Formula, Symmetry, System, Theory, Remark, Result
ordered Sn0.75Ge0.25, P-4m2, -2.4% (001) biaxial strain, r²SCAN, without LO-TO splitting, highest-frequency Γ mode without LO–TO splitting 222 cm-1
CNb2Si, Pmmn, -, SCAN, -, DOS near EF (about ±0.2 eV) 0.557 states/eV per atom
ordered Mg2Sn0.5Si0.5O4, F-43m, -1.5% (001) biaxial strain, PBE+D3(BJ), doubtful, directionally averaged hole effective mass (harmonic mean) 2.794 m_e
ordered SnS0.25Se0.5Te0.25, Pmmm, +4.5% shear deformation between [001] and [010], SevenNet-0 (machine-learned potential), -, energy difference ΔE with respect to the unstrained lattice 0.317 meV per atom; tangential stress 0.215 GPa